DFT results

optPBE-vdW run on PbSn2S3 (P-3m1) finished: volume = 26.1 A^3/atom
HSE06 run on Ti₂Hf₃Pb₅O₁₅ (R3m), P = 5 GPa finished: volume = 13.0 A^3/atom
r2SCAN run on NbYPb₂O₆ (C2/m), +2.4% isotropic strain within the (001) plane finished: volume = 14.7 A^3/atom
r2SCAN run on CdHgSTe (R3m), +1% isotropic strain within the (0001) plane finished: volume = 30.9 A^3/atom
r2SCAN run on Ir₆W₂SiGe₃ (I4mm) finished: volume = 14.4 A^3/atom
rMS-RPBEl run on Pt₃CaSi₂ (P6/mmm) finished: volume = 16.9 A^3/atom
r2SCAN run on CdPb₄S₄Te (I4/m) finished: volume = 27.2 A^3/atom
PBEsol run on SnZrCa₂S₆ (P2₁/c), +0.8% isotropic strain within the (001) plane finished: volume = 21.9 A^3/atom